First-principles data

## GaN (gallium mononitride), Ca incorporated on the Ga sublattice paired with Mn incorporated on the Ga sublattice, charge +1, spin 1, about Cs symmetry
r2SCAN on HSE06 geometries results
total spin population on the Ca atoms: 0.01 electrons
total spin population on the Ga atoms: 0.11 electrons
total spin population on the Mn atoms: 1.91 electrons
total spin population on the N atoms: -0.02 electrons

## bixbyite yttrium sesquioxide, Ca incorporated on the Y sublattice paired with N incorporated on the O sublattice, charge +2, spin 1, on the Y site with 6 O at a mean 2.28 Å, about C1 symmetry
r2SCAN on HSE06 geometries results
total spin population on the Ca atoms: 0.02 electrons
total spin population on the N atoms: 1.29 electrons
total spin population on the O atoms: 0.65 electrons
total spin population on the Y atoms: 0.04 electrons

## monoclinic hafnium(IV) oxide [P2_1/c], Ca incorporated on the Hf sublattice paired with an O monovacancy, charge +1, spin 1/2, on the O site with 3 Hf at a mean 2.08 Å, about C1 symmetry
r2SCAN on HSE06 geometries results
remark: this charge is never the stable one
total spin population on the Ca atoms: 0.00 electrons
total spin population on the Hf atoms: -0.03 electrons
total spin population on the O atoms: 1.03 electrons

## β-gallium sesquioxide [C2/m], Ca incorporated on the Ga sublattice paired with Fe incorporated on the Ga sublattice, charge -1, spin 5/2, on the Ga site with 6 O at a mean 2.00 Å and the Ga site with 6 O at a mean 2.00 Å, about C1 symmetry
r2SCAN on HSE06 geometries results
total spin population on the Ca atoms: 0.00 electrons
total spin population on the Fe atoms: 4.17 electrons
total spin population on the Ga atoms: 0.05 electrons
total spin population on the O atoms: 0.78 electrons